{"formula": "Fe2Si5Ti4", "sg": "Ibam", "xc": "r²SCAN", "highest spin moment in any atom-centred sphere [μ_B]": 2.35, "energy difference E_non-AM − EAM between the most stable non-altermagnetic and altermagnetic orders [meV per magnetic atom]": -350}
{"formula": "C2CoLi6NiO14P2", "sg": "Pm", "xc": "r²SCAN+U", "highest spin moment in any atom-centred sphere [μ_B]": 2.59}
{"formula": "FeLiO4Pt", "sg": "Imma", "xc": "r²SCAN+U", "highest spin moment in any atom-centred sphere [μ_B]": 4.01, "energy difference E_non-AM − EAM between the most stable non-altermagnetic and altermagnetic orders [meV per magnetic atom]": -28}
{"formula": "Cr2PtRh6", "sg": "C2/m", "xc": "r²SCAN", "highest spin moment in any atom-centred sphere [μ_B]": 2.74}